First-principles data

Within r²SCAN-D4/SMD//B3LYP-D4, Zr-N scission by OH⁻ at an oxidized Zr nitride surface (aqueous, cluster model Zr(OH)$_{3}$-NHZr(OH)$_{3}$) (3 additional explicit water molecules, 1 M etchant, hydrolysis) (remark: this method missed its lab check; rough, as its top isn't a saddle; the metal has fewer neighbors than in many solids, so may react far more easily than its film; the metal may hold too few waters; ωB97M-V's barriers on metals are below measured ones; forms with a further bridge, which can be much lower, were left out) is found to have a Gibbs free energy barrier at 25 °C (largest rise from the reactants or any preceding minimum) of 42.1 kJ mol⁻¹ and a per-bond log10 TST rate (rate in s⁻¹) for 1 M etchant at T = 25 °C of 5.4.

Within r²SCAN+rVV10, an unsupported 6-cation-layer Hf$_{0.5}$Zr$_{0.5}$O$_{2}$ (001) slab cleaved from the monoclinic P21/c phase (Hf and Zr on alternating planes, each surface covered with 1 HF per 27 Å² cell) (remark: not checked against measurements; sensitive to the arrangement of H) is found to have a relative change in interlayer spacing from the bulk value for cation layers 1 and 2 (layer 1 at the face with the higher vacuum level) of 1.0 %, a relative change in interlayer spacing from the bulk value for cation layers 2 and 3 (layer 1 at the face with the higher vacuum level) of 0.6 %, a relative change in interlayer spacing from the bulk value for cation layers 3 and 4 (layer 1 at the face with the higher vacuum level) of 0.7 %, a relative change in interlayer spacing from the bulk value for cation layers 4 and 5 (layer 1 at the face with the higher vacuum level) of 0.6 % and a relative change in interlayer spacing from the bulk value for cation layers 5 and 6 (layer 1 at the face with the higher vacuum level) of 1.0 %.

Within HISS, an As dangling bond (backed by one As, one Ga and one In) with added OH near the interface of Al2O3 on As-terminated In0.5Ga0.5As(001) (interface 1 (Al$_{2}$O$_{3}$ on the upper As-terminated In$_{0.5}$Ga$_{0.5}$As(001) face), 0.9 Å into the In$_{0.5}$Ga$_{0.5}$As) (remark: one site in one model; the carrier is trapped on other atoms nearby; the site was built around H, so may be tight; a lower structure may be missing; the passivant doesn't stay bonded at the defect; the defect moves or rebonds away from this site; not checked against measurements) is found to have a binding energy (positive if bound) relative to a free OH radical (Fermi level at the VBM of In0.5Ga0.5As) of 3.59 eV.

A Si atom (bonded to 2 N and 2 C) of intact adsorbed SiMe2(NMe2)2 on bare Ru(0001) slab (surface coverage 0.99 nm⁻²) was studied in PBEsol ΔSCF on r²SCAN+rVV10 geometries (remark: its lab check passed, but had no case like this; the hole is probably overscreened in this small cell), where its BE(Si 2p3/2) relative to the Fermi edge with single-line experimental calibration equals 101.78 eV.

An O atom (of a hydroxyl; neighbours In at 2.13 Å (which has 6 O), In at 2.29 Å (6 O), In at 2.36 Å (6 O); H at 0.997 Å; 1.0 Å from the defect) at interstitial H (charge -1; as a hydroxyl; nearest metals In at 2.6 Å, In at 2.7 Å, In at 2.8 Å, In at 2.9 Å and In at 2.9 Å) in In$_{2}$O$_{3}$ in the amorphous state was studied in LAK on r²SCAN geometries (remark: such values missed their lab check; a learned potential made the glass; it may ionize in a larger cell; metals trap two of the electrons, and in HSE06 such forms are almost never as stable as charge +1; includes a lasting rearrangement of the glass), where its nuclear quadrupole coupling constant C_Q of ¹⁷O equals -4.59 MHz and its quadrupole asymmetry parameter η equals 0.23.

Within r²SCAN ΔSCF, an O atom (neighbours Ga at 1.83 Å (which has 4 O), Ga at 1.83 Å (4 O), In at 2.11 Å (6 O)) in indium gallium oxide (amorphous, 1 In per 1 Ga) (pristine, quenched model 1) (remark: not checked against measurements; a learned potential made the glass) is found to have an O 1s core-level binding energy shift relative to the O average in the defect-free film of 1.05 eV.

An O atom (bonded to 1 In, 1 Ga and 2 Zn; 3.36 Å from the defect) at interstitial H (charge +1; as a hydroxyl; nearest metals Ga at 2.3 Å, Ga at 2.3 Å, Zn at 2.4 Å, Zn at 2.5 Å and In at 2.6 Å) in amorphous In-Ga-Zn oxide (In:Ga:Zn = 2:2:1) was studied in LAK on r²SCAN geometries (remark: such values missed their lab check; a learned potential made the glass; includes a lasting rearrangement of the glass), where its nuclear quadrupole coupling constant C_Q of ¹⁷O equals -3.46 MHz.

Within scalar-relativistic r²SCAN, a pair of neutral Ru and Pb atoms in vacuum (most stable electronic state found within the spin-unrestricted approach) is found to have a difference between the numbers of majority- and minority-spin electrons at 1.8 Å of 2, a difference between the numbers of majority- and minority-spin electrons at 2 Å of 2 and a difference between the numbers of majority- and minority-spin electrons at 2.2 Å of 2.

An O atom (neighbours Ga at 1.90 Å (which has 3 O), Ga at 1.94 Å (4 O), Zn at 2.12 Å (3 O), In at 2.27 Å (6 O); 2.58 Å from the defect) at an O vacancy holding two H (charge 0; as two H on metals; the missing O was bonded to 2 Ga and 1 Zn; nearest metals Ga at 1.7 Å, Ga at 1.9 Å, Zn at 2.0 Å, Zn at 3.8 Å and In at 3.9 Å) in InGaZnO$_{4}$ in the amorphous state was studied in LAK on r²SCAN geometries (remark: such values missed their lab check; a learned potential made the glass), where its nuclear quadrupole coupling constant C_Q of ¹⁷O equals 3.89 MHz and its quadrupole asymmetry parameter η equals 0.85.

Substitutional K on the Ga site in α-gallium mononitride (μ$_{tot}$(q = 0) = 2 μB, μ$_{tot}$(q = -1) = 1 μB) was studied in DD-r²SCAN (remark: the spin is unsure; such values missed their lab check), where its emission FWHM at 0 K for electron capture in charge state 0 equals 0.39 eV and its emission FWHM at 0 K for hole capture in charge state -1 equals 0.38 eV.

Within DD-PBE0 + transition-state theory with r²SCAN prefactors, oxygen vacancy in amorphous indium–zinc oxide (In:Zn atomic ratio 1:1) (mean over samples) (remark: a learned potential made the glass; not checked against measurements) is found to have a log10 defect diffusivity (cm²/s), 100 °C, E$_{F}$ at conduction band minimum, trapping at q = 0 of -19.0, a log10 defect diffusivity (cm²/s), 200 °C, E$_{F}$ at conduction band minimum, trapping at q = 0 of -15.4, a log10 defect diffusivity (cm²/s), 300 °C, E$_{F}$ at conduction band minimum, trapping at q = 0 of -13.1 and a log10 defect diffusivity (cm²/s), 400 °C, E$_{F}$ at conduction band minimum, trapping at q = 0 of -11.4.

Within scalar-relativistic r²SCAN, a pair of neutral Sr and I atoms in vacuum (lowest-lying state found, taken as positive with the positive pole at I) is found to have a dipole at 0.8 Å internuclear separation of -2.16 D, a dipole at 0.9 Å internuclear separation of -2.20 D, a dipole at 1 Å internuclear separation of -2.31 D, a dipole at 1.1 Å internuclear separation of 0.46 D, a dipole at 1.2 Å internuclear separation of -0.01 D and a dipole at 1.3 Å internuclear separation of -0.44 D.

Within CCSD(T)//ωB97X-D3(BJ), the gas-phase dissociative ionization e⁻ + GaCl(AsH3) → Ga(AsH3) + Cl⁺ + 2 e⁻ (remark: not checked against measurements) is found to have a thermochemical reaction threshold ΔE(0 K) of 17.59 eV.

Within DFT-HSE06, substitutional Ti on the W site in 2H-tungsten(IV) selenide (P6$_{3}$/mmc) (remark: a lower state may be missing; this method missed its lab check) is found to have a maximum stable charge state, q$_{max}$ of 0.00 e.

IrCl3(NH2) → IrCl3 + NH2 (gas phase) was studied in PBE0-D3(BJ)//ωB97X-D3(BJ) (remark: not checked against measurements), where its bond dissociation energy at 0 K equals 2.59 eV.

Within rev-vdW-DF2, F adlayer on the Rh(111) surface (slab area 1.01 × 10⁻¹⁴ cm² per cell) (remark: at best metastable in rev-vdW-DF2; may be far too high, as forms that rebuild the surface were set aside) is found to have an average formation energy per adsorbed species at 19.9 per square nanometre, relative to F$_{2}$ in the gas phase of -1.49 eV.

The reaction N-H* + HfCl4 → N-HfCl3* + HCl at a full inhibitor layer of benzotriazole (bound by benzotriazole + NH2* → C6H4N3* + NH3; 3.4 per nm²) on amorphous Si$_{3}$N$_{4}$ with 4.3 NH$_{2}$ and 4.3 NH per 100 Å² of surface (1.16 nm² of surface per supercell) was studied in optB88-vdW//r²SCAN+rVV10 (remark: not checked against measurements; from a constrained structure, not a true saddle; its edge-sharing tetrahedra may be unusually reactive; one patch of a glass that a learned potential made; the slab has a lower form), where its energy of the transition state with respect to the separated reactants equals 1.23 eV, its transition-state energy relative to the adsorbed state equals 1.99 eV and its transition-state energy difference between the inhibited and uninhibited surfaces (inhibited − uninhibited, each at its best site) equals 2.45 eV.

Within HSE06-D3(BJ)//r²SCAN+rVV10, an inhibitor layer of trimethylamine (bound by NMe3 → NMe3*) on a-HfO$_{2}$ with a surface OH coverage of 6.7 per nm² (1.19 nm² of surface per supercell) (remark: r2SCAN+rVV10 missed its lab check on layers' densities and losses; one more molecule would fit; one patch of a glass that a learned potential made; this layer may not form) is found to have a reaction energy per added molecule from 0.8 to 1.7 per nm² of -0.70 eV and a reaction energy per added molecule from 1.7 to 2.5 per nm² of -0.62 eV.

Within a collision-limit estimate on r²SCAN-D4//PBE0-D3(BJ), the gas-phase reaction Zn(NHtBu)2 → Zn(NHtBu) + NHtBu (remark: not checked against measurements) is found to have a log10 of an upper bound on the high-pressure rate constant in s⁻¹ at 200 °C of -13.8, a log10 of an upper bound on the high-pressure rate constant in s⁻¹ at 300 °C of -7.8 and a log10 of an upper bound on the high-pressure rate constant in s⁻¹ at 400 °C of -3.6.

Within ωB97X-D3(BJ), gaseous Rh(SiH3)(CO)4 is found to have a permanent electric dipole moment (μ) of 1.21 D.

Within DFT-PBEsol, Ti$_{3}$O (P$\bar{3}$1c) (structure optimized with r2SCAN) is found to have an average Fermi velocity of 1.75 ×10⁵ m/s.

The reaction O-H* + MoO2Br2 → O-MoO2Br* + HBr on model native oxide of Cu: Cu$_{2}$O(100), bridging OH coverage 5.6 per nm² (1.43 nm² slab cell, gas phase at 10 Pa) was studied in transition-state theory on rev-vdW-DF2//r²SCAN+rVV10 (remark: this method missed its lab check on sticking probabilities; an electron probably moves on adsorption; its electronic state is in doubt; the path was followed in a higher electronic state), where its log10 of the net rate per site in s⁻¹ at 150 °C, for this reaction in the absence of competing ones equals 2.9, its log10 of the net rate per site in s⁻¹ at 250 °C, for this reaction in the absence of competing ones equals 2.2, its log10 of the net rate per site in s⁻¹ at 350 °C, for this reaction in the absence of competing ones equals 1.7 and its log10 of the net rate per site in s⁻¹ at 450 °C, for this reaction in the absence of competing ones equals 1.4.

an N vacancy in a TiN(111)/amorphous HfO$_{2}$/TiN(111) stack with 5.2 more O per nm² (3.6 angstrom beneath interface no. 1 within the electrode, bonding partners 6 Ti, 8.6×10¹³ per square centimetre) was studied in DFT-r2SCAN (remark: one site in one model; not checked against measurements), where its E$_{form}$ (E$_{F}$ = electrode Fermi level, μ referenced to molecular N$_{2}$) equals 3.06 eV.

WCl$_{4}$* → WCl$_{3}$* + Cl* on the Si-terminated tetragonal WSi$_{2}$(112) surface was studied in harmonic transition-state theory on RPBE//rev-vdW-DF2 (remark: no saddle, as the path falls straight to the products; a reactant or product has no intact minimum), where its log10 of the reverse rate constant in s⁻¹ at 300 °C, per site at unit coverages equals -5.7.